First-principles data

Q: What does HSE give for Ir₂Mg₂Si in P4/mbm, tetragonal?
A: The calculated band gap is 0.00 eV.

Task: estimate the r2SCAN+rVV10 result for tellurium-site phosphorus (site 3 of 3) in MoZrSeTe₃ in P3m1, trigonal (sublattice concentration 1/12).
Answer: substitution energy 1.10 eV

Task: estimate the GLLB-SC result for Zn₄Se₂TeS in Pm, monoclinic.
Answer: calculated band gap 1.42 eV

Task: estimate the HSE result for indium-site palladium in rocksalt indium monophosphide in Fm3̄m, cubic (sublattice concentration 1/16).
Answer: substitution energy -0.37 eV

Q: What does r²SCAN give for Fe₄AsP₃Se₄ in P1, triclinic?
A: The volume is 14.7 Å³/atom.

Task: estimate the HSE result for Sc4Sb4Se3S in I4mm (remark: doubtful: it includes the strain energy of another functional's geometry).
Answer: energy of mixing from ScSbS and ScSbSe in the P4/nmm structure 5.376 meV/atom

Task: estimate the r²SCAN result for WTiN₂ in P3m1, trigonal.
Answer: lattice constant a 3.071 Å and lattice constant c 11.64 Å

Task: estimate the r²SCAN result for Pd substituting for Ru in Ru3Pt in P63/mmc (1 in 18).
Answer: substitution energy 0.41 eV

Q: What does HSE give for ZnCoIr₂ in R3m, rhombohedral?
A: The density of states within about 0.2 eV of the Fermi level is 0.410 states/eV per atom, the spin polarisation near the Fermi level is 8.19 % and the largest spin moment on one atom is 2.180 μB.

Task: estimate the r2SCAN-L result for Ni₅Ir₅La₂ in Pmmm, orthorhombic.
Answer: density of states within about 0.4 eV of the Fermi level 0.951 states/eV per atom

Q: What does r²SCAN give for Fe₅VTi₄ in P4/mmm, tetragonal (remark: doubtful)?
A: The density of states within about 0.2 eV of the Fermi level is 0.640 states/eV per atom, the spin polarisation near the Fermi level is 3.58 % and the largest spin moment on one atom is 2.224 μB.

Q: What does HSE give for a (11-20) film of InAl2NAs2 (about 8 Å thick (on the ordered crystal's own axes), with Sb for the outermost As)?
A: The calculated band gap is 1.68 eV.

Q: What does MACE-MPA-0 (machine-learned potential) give for neutral antimony on the indium site in Al₃Ga₂In₂Sb₇ in Imm2, orthorhombic (28-atom cell, chemical potentials of the pure elements)?
A: The defect formation energy is 0.99 eV.

Task: estimate the HSE06+D3(BJ) result for selenium-site oxygen in tetradymite-type Bi₂Te₂Se in R3̄m, rhombohedral (sublattice concentration 1/7).
Answer: calculated widest gap near the Fermi level 0.445 eV and calculated gap between filled and empty levels 0.445 eV
Experiment gives Bi2Te2Se (R-3m) a band gap of 0.3 eV (n-type).

Q: What does LAK give for a neutral vacancy on the platinum sublattice (site 2 of 7) in Pt₁₃Rh₃ in Amm2, orthorhombic (32-atom supercell)?
A: The density of states within about 0.4 eV of the Fermi level is 1.483 states/eV per atom.

Q: What does SevenNet-l3i5 (machine-learned potential) give for Pt₂LaMgCa in F222, orthorhombic?
A: The energy of mixing from Mg2LaPt2 and Ca2LaPt2 in the I4/mmm structure is 11.91 meV/atom.